Simulation summary

1. tetragonal In3Hf2Sc7Sr2C2O2N (P4mm, No. 99): r2SCAN mean atomic volume 19 Å^3/atom